crystal & system & functional & remark & result \\
\hline
bare tungsten(110) & reaction Hf(NMe2)4 → C8H23HfN4* + H* (by C-H scission; Hf(NMe2)4 = tetrakis(dimethylamido)hafnium) at a full inhibitor layer of pentanenitrile (bound by BuCN → C5H8N* + ½ H2; 2.7 per nm²), less one molecule per cell,, 1.48 nm² cell & optB88-vdW//r2SCAN+rVV10 & not checked against measurements; an unconfirmed saddle & ETS − E(separated reactants) -0.53 eV; ΔETS, inhibited minus uninhibited surface, each at its best site 2.40 eV \\
bare ruthenium(0001) & reaction Ru(tmm)(CO)3 → C7H5O3Ru* + H* (by C-H scission; Ru(tmm)(CO)3 = tricarbonyl(trimethylenemethane)ruthenium) at a full inhibitor layer of phenol (bound by phenol → C6H5O* + ½ H2; 2.5 per nm²), 1.57 nm² cell & r2SCAN+rVV10 & not checked against measurements & ETS − E(separated reactants) 1.52 eV; ETS − EIS, with the adsorbed state as initial state (IS) 2.15 eV; ΔETS, inhibited minus uninhibited surface, each at its best site 5.15 eV; reaction energy with the products still adsorbed, referenced to the separated reactants 0.90 eV \\
pristine TiN(100) & reaction Ru(cymene)(chd) → Ru(cymene)* + chd* (Ru(cymene)(chd) = (1,3-cyclohexadiene)(p-cymene)ruthenium) at a full inhibitor layer of acetic acid (bound by AcOH → C2H3O2* + ½ H2; 5.6 per nm²), less one molecule per cell,, 1.78 nm² cell & optB88-vdW//r2SCAN+rVV10 & not checked against measurements; from a constrained structure, not a true saddle & ETS − E(separated reactants) 4.00 eV; ETS − EIS, with the adsorbed state as initial state (IS) 5.27 eV \\
a-HfO2 with a surface OH coverage of 6.7 per nm² & reaction [CHO2]* + Hf(NMe2)4 → NMe2* + [CHO2]Hf(NMe2)3* (Hf(NMe2)4 = tetrakis(dimethylamido)hafnium) at a full inhibitor layer of HCOOH (bound by HCOOH + OH* → CHO2* + H2O; 6.7 per nm²), less one molecule per cell,, 1.19 nm² cell & HSE06-D3(BJ)//r2SCAN+rVV10 & not checked against measurements; from a constrained structure, not a true saddle; one patch of a glass that a learned potential made & ETS − E(separated reactants) -1.11 eV \\
a-SiO2 with a surface OH coverage of 4.1 per nm² & reaction O-H* + Si(NCO)4 → O-Si(NCO)3* + HNCO at a full inhibitor layer of (dimethylamino)trimethylsilane (bound by SiMe3(NMe2) + H* → SiC3H9* + C2H7N; 2.8 per nm²), less one molecule per cell,, 1.45 nm² cell & r2SCAN+rVV10 & not checked against measurements; one patch of a glass that a learned potential made; the slab has a lower form & ETS − E(separated reactants) 0.73 eV; ETS − EIS, with the adsorbed state as initial state (IS) 1.65 eV; ΔETS, inhibited minus uninhibited surface, each at its best site 0.50 eV; reaction energy with the products still adsorbed, referenced to the separated reactants -0.92 eV; energy of the separated products relative to the separated reactants -0.44 eV \\
bare copper(111) & reaction Ru(EtCp)(NC4H4) → Ru(EtCp)* + NC4H4* (Ru(EtCp)(NC4H4) = (ethylcyclopentadienyl)(pyrrolyl)ruthenium) at a full inhibitor layer of aniline (bound by aniline → C6H6N* + ½ H2; 5.4 per nm²), less one molecule per cell,, 1.48 nm² cell & optB88-vdW//r2SCAN+rVV10 & not checked against measurements; a higher saddle may lie on the way; a surface atom is drawn up, over an unknown barrier; from a constrained structure, not a true saddle & ETS − E(separated reactants) 1.96 eV; ETS − EIS, with the adsorbed state as initial state (IS) 2.74 eV; ΔETS, inhibited minus uninhibited surface, each at its best site 2.13 eV \\